Computed values

GGA-PBE predicts that M'-type dysprosium tantalate has a mean distance from the Dy site to its 8 nearest neighbours of 2.406 Å.